Crystal & Symmetry & Functional & Result \\
\hline
AgGaCr2O8·2H2O & P-1 & r2SCAN shifted to the HSE06 gap & n (λ = 589 nm, E at 35° to c) 2.18; n(589 nm) at 34° from the a axis 2.24; refractive index n at 49° from [010] (λ = 589 nm) 2.35 \\
Cs2LiAg3F12 & R-3 & r2SCAN shifted to the HSE06 gap & ordinary index no at 589 nm (E ⊥ c) 1.68; index of refraction along c at a wavelength of 589 nm 1.84 \\
C15H16FeO2 & P21 & r2SCAN+rVV10 shifted to the HSE06 gap & n(589 nm) at 14° from the a axis 1.69; n (E ∥ b, λ = 589 nm) 1.75; n (λ = 589 nm, E at 23° to c) 1.77 \\
BiZnO2F & P4mm & r2SCAN shifted to the HSE06 gap & ordinary index no at 589 nm (E ⊥ c) 2.09; index of refraction along c at a wavelength of 589 nm 1.96 \\
MoP2O7 & P21 & r2SCAN+U shifted to the HSE06 gap & n (λ = 589 nm, E at 7° to c) 1.85; n (E ∥ b, λ = 589 nm) 1.97; index of refraction at 589 nm approximately perpendicular to the bc-plane 2.24 \\
FeOF (iron(III) oxyfluoride) & P21 & r2SCAN+U shifted to the HSE06 gap & real part of the refractive index for E ∥ a at 589 nm 2.04; n (E ∥ b, λ = 589 nm) 2.11; index of refraction along c at a wavelength of 589 nm 2.13 \\
Hg3VO2F6 & C2/m & r2SCAN+U+rVV10 shifted to the HSE06 gap & n(589 nm) at 27° from the a axis 1.79; n (λ = 589 nm, E at 40° to c) 2.05; n (E ∥ b, λ = 589 nm) 2.07 \\
Rb2GaNpCl6 & P-1 & r2SCAN+rVV10 shifted to the HSE06 gap & n (λ = 589 nm, E at 27° to c) 1.73; n (λ = 589 nm, E at 64° to c) 1.75; n(589 nm) at 20° from the a axis 1.77 \\
Cs3Hf2P5S18 & Cc & r2SCAN+rVV10 shifted to the HSE06 gap & n(589 nm) for E ⊥ bc 2.22; n (E ∥ b, λ = 589 nm) 2.23; index of refraction along c at a wavelength of 589 nm 2.36 \\
Gd3VO7 & C2221 & r2SCAN shifted to the HSE06 gap & real part of the refractive index for E ∥ a at 589 nm 2.35; n (E ∥ b, λ = 589 nm) 2.43; index of refraction along c at a wavelength of 589 nm 2.38 \\
Zr6CCl14 & Cmce & r2SCAN shifted to the HSE06 gap & real part of the refractive index for E ∥ a at 589 nm 3.44; n (E ∥ b, λ = 589 nm) 3.08; index of refraction along c at a wavelength of 589 nm 3.00 \\
Cu3AsS3 & C2/c & r2SCAN shifted to the HSE06 gap & n (λ = 589 nm, E at 50° to c) 3.45; n (E ∥ b, λ = 589 nm) 3.54; n(589 nm) at 32° from the a axis 3.65 \\
AgCuF4 & C2/c & r2SCAN shifted to the HSE06 gap & n (E ∥ b, λ = 589 nm) 0.82; n (λ = 589 nm, E at 20° to c) 0.57; n(589 nm) at 19° from the a axis 2.26 \\
Tl2CeCl6 & P21/c & r2SCAN+rVV10 shifted to the HSE06 gap & n(589 nm) at 16° from the a axis 2.06; n (E ∥ b, λ = 589 nm) 2.06; n (λ = 589 nm, E at 51° to c) 2.07 \\
MgZrO3 & R-3 & r2SCAN shifted to the HSE06 gap & ordinary index no at 589 nm (E ⊥ c) 1.99; index of refraction along c at a wavelength of 589 nm 1.88 \\
Rb3K4O2I3 & Immm & r2SCAN+rVV10 shifted to the HSE06 gap & real part of the refractive index for E ∥ a at 589 nm 1.76; n (E ∥ b, λ = 589 nm) 1.82; index of refraction along c at a wavelength of 589 nm 1.78 \\